First-principles data

We ran r2SCAN on the interstitially O-doped 31° (-5 -3 4)/(-3 2 1) asymmetric GB in theta-phase CuAl2 (site 80 of 88, sorted from most to least stable with an ML potential, 0.91 solute atoms nm⁻²) (remark: not checked against measurements) and found that its E(segregated) − E(most stable site in bulk CuAl2) is 1.73 eV.